Computed values

compound	space group	system	method	remark	result
orthorhombic Co4HfZrSi3Ge	Amm2	-	GGA-PBE	-	near-Fermi-level density of states (DOS, window half-width ≈ 0.4 eV) 0.619 states/eV per atom; enthalpy of mixing ΔH_mix from the Cmmm end members Co4HfZrSi4 and Co4HfZrGe4 2.827 meV per atom
Ba2NbRuO6	Fm-3m	-	GGA-PBE	doubtful	near-Fermi-level density of states (DOS, window half-width ≈ 0.4 eV) 0.308 states/eV per atom; near-E_F spin polarization -61.29 %
cubic RuCoAl2	Fm-3m	neutral V_{Al}, supercell of 32 atoms	GGA-PBEsol	-	near-Fermi-level density of states (DOS, window half-width ≈ 0.4 eV) 0.859 states/eV per atom
rhombohedral Nb2WCo9	R3m	-	r²SCAN	-	near-Fermi-level density of states (DOS, window half-width ≈ 0.4 eV) 0.835 states/eV per atom
tetragonal Pt3Ni3Sb2	P-4m2	-	GGA-PBEsol	-	near-Fermi-level density of states (DOS, window half-width ≈ 0.4 eV) 0.814 states/eV per atom
orthorhombic W5Mo	Cmmm	Ta_{W} (site 2 of 3), doped with 20% tantalum	r²SCAN	-	near-Fermi-level density of states (DOS, window half-width ≈ 0.4 eV) 0.422 states/eV per atom
orthorhombic RuWO5	Amm2	N_{O} (next to 2 W), doped with 5% nitrogen	GGA-PBEsol	-	near-Fermi-level density of states (DOS, window half-width ≈ 0.4 eV) 0.283 states/eV per atom
SnGeSb2	R3m	-	GGA-PBEsol	doubtful	near-Fermi-level density of states (DOS, window half-width ≈ 0.4 eV) 0.351 states/eV per atom
Ti2C	Fd-3m	B substituting for C, 12.5% B	GGA-PBE	-	near-Fermi-level density of states (DOS, window half-width ≈ 0.4 eV) 0.585 states/eV per atom
trigonal NbMo2	P-3m1	Ta_{Nb}, doped with 25% tantalum	GGA-PBEsol	-	near-Fermi-level density of states (DOS, window half-width ≈ 0.4 eV) 0.564 states/eV per atom
orthorhombic AgCu5Sn2	Pmm2	neutral V_{Sn} (site 1 of 2), supercell of 32 atoms	r²SCAN	-	near-Fermi-level density of states (DOS, window half-width ≈ 0.4 eV) 0.273 states/eV per atom
Ag5CuSn2	P21/m	Bi substituting for Sn (next to 11 Ag and 1 Cu), 25% Bi	r²SCAN	-	near-Fermi-level density of states (DOS, window half-width ≈ 0.4 eV) 0.246 states/eV per atom
NbWGeSi3	Pm	-	r²SCAN+SOC	-	near-Fermi-level density of states (DOS, window half-width ≈ 0.4 eV) 0.247 states/eV per atom
cubic Laves phase CaPt2	-	Au_{Pt}, doped with 25% gold	PBE+SOC	-	near-Fermi-level density of states (DOS, window half-width ≈ 0.4 eV) 0.521 states/eV per atom
orthorhombic ordered W0.5Mo0.5C	Pmm2	B_{C} (next to 4 Mo and 2 W), doped with 25% boron	LAK	-	near-Fermi-level density of states (DOS, window half-width ≈ 0.4 eV) 0.319 states/eV per atom
monoclinic Ti2ZrSe4Te2	C2/m	-	rev-vdW-DF2	-	near-Fermi-level density of states (DOS, window half-width ≈ 0.4 eV) 0.362 states/eV per atom
TiNiCd	P-62m	neutral Ni vacancy (next to 3 Cd, 2 Ni and 6 Ti), 27-atom cell	LDA	-	near-Fermi-level density of states (DOS, window half-width ≈ 0.4 eV) 0.977 states/eV per atom
tetragonal HfZr2TiN4	P4/mmm	-	r²SCAN	-	near-Fermi-level density of states (DOS, window half-width ≈ 0.4 eV) 0.385 states/eV per atom
hexagonal ScOs2	P6_3/mmc	-	GGA-PBEsol	-	near-Fermi-level density of states (DOS, window half-width ≈ 0.4 eV) 0.899 states/eV per atom
anti-CdI2-type Ti2O	P-3m1	W substituting for Ti, 25% W	PBE+U	-	near-Fermi-level density of states (DOS, window half-width ≈ 0.4 eV) 0.480 states/eV per atom
tetragonal HgBa2CuO4	P4/mmm	neutral V_{O} (6-fold site), supercell of 32 atoms	GGA-PBEsol	-	near-Fermi-level density of states (DOS, window half-width ≈ 0.4 eV) 0.158 states/eV per atom
hexagonal La5Sb3	P6_3/mcm	neutral V_{La} (5-fold site), supercell of 32 atoms	LAK	doubtful	near-Fermi-level density of states (DOS, window half-width ≈ 0.4 eV) 0.910 states/eV per atom
trigonal Mo3VS7Se	P3m1	-	rev-vdW-DF2	-	near-Fermi-level density of states (DOS, window half-width ≈ 0.4 eV) 0.179 states/eV per atom; near-E_F spin polarization -16.99 %; largest single-site spin moment (m_max) 0.688 Bohr magnetons
LiHg3	P63/mmc	under +1.2% of biaxial strain in the (0001) plane	PBE+rVV10L	-	near-Fermi-level density of states (DOS, window half-width ≈ 0.4 eV) 0.290 states/eV per atom